Computed values

optB86b-vdW on r²SCAN geometries gives Be impurity in Si2 W1 [I4/mmm, No. 139] (rich limits set by the pure elements or spontaneous vacancies, ignoring other compounds) (remark: not checked against measurements; may not be converged with the cell's size; this route is in doubt) an equilibrium activation energy for diffusion by the interstitial mechanism, relative to its most stable site (W-rich limit) of 5.31 eV and an equilibrium activation energy for diffusion by the interstitial mechanism, relative to its most stable site (Si-rich limit) of 4.85 eV. r²SCAN+rVV10 gives a cluster of 3 magnesium atoms on an octahedrally coordinated (1T) PtSe2 monolayer (lowest flat-lying form) a closest Mg···Mg contact within the cluster of 3.35 Å, a min. distance to a surface selenium atom of 2.65 Å, a cluster net charge from Bader analysis of 3.08 e, a Hirshfeld net spin population N↑ − N↓ of the cluster of 0.0 μ_B and an adhesion energy from a single-point free-cluster reference at the supported geometry (positive if bound) of 2.66 eV.